Simulation summary

r2SCAN+U predicts that CoInTeO6 (No. 149) (remark: signs depend on the cell's orientation) has an e14 of -0.22 C/m² and an e22 of 0.17 C/m². r2SCAN + spin-orbit coupling gives hole transport in barium calcium phosphide BaCa2P2 (No. 164) a highest power factor normalised by the relaxation time at 300 K of 31 ×10¹⁰ W/(m K² s), a highest power factor normalised by the relaxation time at 600 K of 36 ×10¹⁰ W/(m K² s) and a highest power factor normalised by the relaxation time at 900 K of 36 ×10¹⁰ W/(m K² s). HSE06 + spin-orbit coupling gives electrons in MgBeSi2P4 (I-4) a peak relaxation-time-normalized power factor at 300 K with S at least 100 μV K⁻¹ in absolute value of 2.8 ×10¹⁰ W/(m K² s) and a peak relaxation-time-normalized power factor at 600 K with S at least 100 μV K⁻¹ in absolute value of 24 ×10¹⁰ W/(m K² s). r²SCAN gives the strontium rhodium oxide Sr3Rh2O6 (No. 167) a vibrational contribution to the free energy at 50 K of 55 meV atom⁻¹, a vibrational contribution to the free energy at 100 K of 53 meV atom⁻¹, a vibrational contribution to the free energy at 200 K of 42 meV atom⁻¹, a vibrational contribution to the free energy at 298 K of 23 meV atom⁻¹, a vibrational contribution to the free energy at 600 K of -75 meV atom⁻¹ and a vibrational contribution to the free energy at 1000 K of -262 meV atom⁻¹. r2SCAN+rVV10 gives NH3 (ammonia) (No. 198) a c_v at 298 K of 2.50 J g⁻¹ K⁻¹. r²SCAN gives the calcium zinc bismuth nitride Ca2ZnBiN (No. 123) (for T = 600 K) a third-order force as a percentage of the second-order force for classical thermal displacements of 28, a percentage share of four-phonon interactions in the scattering of heat-conducting phonons of 26 and a percentage of lattice thermal conductivity from wave-like tunnelling of 8. r²SCAN gives Zn2SeS (No. 115) a mean on-site interatomic force constant (IFC) for Zn of 105 N/m, a mean on-site interatomic force constant (IFC) for Se of 152 N/m and a mean on-site interatomic force constant (IFC) for S of 145 N/m. r²SCAN predicts that ZnGeAsP (No. 24) has a frequency of the highest polar LO mode of 370 cm⁻¹. r²SCAN gives the neodymium copper oxide Nd4Cu2O7 (No. 12) (for T = 300 K) a frequency below which phonons contribute 50% of κ_L of 74 cm⁻¹ and a frequency below which phonons contribute 90% of κ_L of 409 cm⁻¹. r2SCAN+U predicts that VSb(PO4)2 (No. 11) (for T = 300 K) has a frequency below which phonons contribute 50% of κ_L of 55 cm⁻¹ and a frequency below which phonons contribute 90% of κ_L of 211 cm⁻¹. r²SCAN predicts that rock salt rubidium fluoride (No. 225) has a Rb-projected mean phonon frequency of 86 cm⁻¹ and a F-projected mean phonon frequency of 175 cm⁻¹. r²SCAN predicts that Ca4P6N12S (No. 217) has an ω_max of 1255 cm⁻¹, a mean phonon frequency of 534 cm⁻¹, a Debye temperature from the mean phonon frequency of 1024 K, a width of the widest forbidden frequency range between phonon bands of 164 cm⁻¹, a zero-point energy of 99.2 meV atom⁻¹ and a c_v at 298 K of 0.647 J g⁻¹ K⁻¹.